Computed values

## SiCl$_{3}$–H bond-breaking step SiHCl$_{3}$* → SiCl$_{3}$* + H* on Si-terminated NbSi$_{2}$(10$\bar{1}$2) with 3.9 CH$_{3}$O nm⁻² preadsorbed, in-plane cell area 1.53 nm²
harmonic transition-state theory on r2SCAN+rVV10//rev-vdW-DF2 results
remark: the same calculation in rev-vdW-DF2 missed its lab check on clean surfaces' barriers; the saddle is mainly another motion than the bond's breaking; may be too fast, as any rise to the separated fragments isn't counted
log10 of the reaction probability per collision from the gas (300 °C, if the layer doesn't block it): -2.2

## aqueous reaction of the HF$_{2}$⁻ ion with TiF$_{3}$-NHTi(OH)$_{3}$ (a model cluster for the oxidised surface of titanium nitride) that breaks the Ti–N bond, 1 M etchant, 3 more waters treated explicitly, bond from the metal to the incoming group forms first
PBE0-D3(BJ)/SMD//B3LYP-D4 results
remark: this method missed its lab check; the metal has fewer neighbors than in many solids, so may react far more easily than its film; the metal may hold too few waters; ωB97M-V's barriers on metals are below measured ones; forms with a further bridge, which can be much lower, were left out
Gibbs energy barrier at 25 °C (largest rise from the reactants or any minimum reached first): 45.8 kJ/mol
log10 of the Eyring rate per bond in s⁻¹ (25 °C, 1 mol/L of etchant): 4.8

## the reaction SiH2Cl2* → SiH2Cl* + Cl* on Si-terminated CoSi2(111) precovered with 9.0 Cl per nm², 1.12 nm² cell
harmonic transition-state theory on r2SCAN+rVV10//rev-vdW-DF2 results
remark: the same calculation in rev-vdW-DF2 missed its lab check on clean surfaces' barriers; the surface itself rearranges; the layer rearranges into a higher form than its reference, and a lower one may exist; the barrier may be too high, as the path starts above the reactants' lowest state; may include a further rebuilding of the surface
log10 of the backward rate constant in s⁻¹ (300 °C, per site at unit coverages): -2.7

## amorphous In-Zn oxide (In:Zn = 1:2), O atom (neighbours Zn at 1.99 Å (which has 3 O), Zn at 2.01 Å (4 O), In at 2.14 Å (5 O), In at 2.19 Å (6 O); 3.48 Å from the defect) at an O vacancy (charge +2; the missing O was bonded to 2 In and 1 Zn; nearest metals In at 2.1 Å, Zn at 2.2 Å, In at 2.3 Å, Zn at 2.6 Å and Zn at 3.2 Å)
r2SCAN with half a core hole results
remark: such values missed their lab check; a learned potential made the glass
shift of the onset of the O K-edge absorption (relative to the same atom without the defect): -0.26 eV
shift of the centroid of the O K-edge absorption (relative to the same atom without the defect): -0.02 eV

## gold in Fm$\bar{3}$m, osmium impurity atoms dissolved
optB86b-vdW on r2SCAN geometries results
remark: the same calculation in r2SCAN missed its lab check on differences between solutes; a moment differs between the k-meshes; this route is in doubt
equilibrium activation energy of diffusion by vacancies, from its most stable site: 2.23 eV

## Ir occupying a single Al vacancy 5.5 Å below the γ-TiAl(110) surface with Al termination, reference cell for Miller indices: 4 atoms
rev-vdW-DF2 results
height of Ir above the clean surface's top atoms: -5.57 Å
displacement of Ir from the lattice site: 0.02 Å
distance from Ir to the nearest Al: 2.74 Å
distance from Ir to the nearest Ti: 2.80 Å
Bader charge of Ir: -2.85 e
largest displacement of a host atom: 0.09 Å

## hydroxylated ($\bar{1}$11) face of monoclinic-phase ZrO$_{2}$ bearing 4.5 bridging OH groups per square nanometer, S atom (in OS; bonded to O, and to 2 O of the surface) of reacted SOCl2 (split into OS (on O and Zr), HCl (with H from the slab, on Zr) and Cl (on Zr)), adsorbate coverage of 0.75 per nm²
r2SCAN ΔSCF on r2SCAN+rVV10 geometries results
remark: not checked against measurements; other products may be lower
core-level S 2p3/2 binding-energy shift (relative to S bonded to O and 2 Cl in gaseous SOCl2): -2.20 eV
initial-state part of the S 2p3/2 shift (relative to S bonded to O and 2 Cl in gaseous SOCl2): -0.81 eV
final-state (screening) part of the S 2p3/2 shift (relative to S bonded to O and 2 Cl in gaseous SOCl2): -1.39 eV

## reaction 5 MoH2Cp2(g) + Si3H8(g) → Mo5Si3(s) + 10 CpH(g) + 4 H2(g)
RPBE//rev-vdW-DF2 results
remark: this method missed its lab check, putting depositions too far uphill
electronic reaction energy: -3.87 eV
reaction free energy with each gas at 1 bar (200 °C): -9.30 eV
reaction free energy with each gas at 1 bar (300 °C): -10.47 eV
reaction free energy with each gas at 1 bar (400 °C): -11.61 eV